B2GP-PLYP-D3(BJ)//ωB97X-D3(BJ) run on gaseous LaBr, name: lanthanum monobromide (remark: a ground state's spin is unsure) finished: E_el(S = 1) − E_el(S = 0) = 0.09 eV
PBE0-D3(BJ)//ωB97X-D3(BJ) run on gaseous RuOF3⁻, singlet, anion of: trifluorooxoruthenium (remark: a ground state's spin is unsure) finished: E_el(S = 1) − E_el(S = 0) = 0.08 eV, E_el(S = 2) − E_el(S = 0) = 0.15 eV
r²SCAN-D4//ωB97X-D3(BJ) run on gaseous BH(NH3), name: amminehydridoboron (remark: a ground state's spin is unsure) finished: E_el(S = 1) − E_el(S = 0) = 0.04 eV
PBE0-D3(BJ)//ωB97X-D3(BJ) run on gaseous Ta(NEt2)2⁺, singlet, rearranged, cation of: bis(diethylamido)tantalum (remark: a ground state's spin is unsure) finished: E_el(S = 1) − E_el(S = 0) = 0.00 eV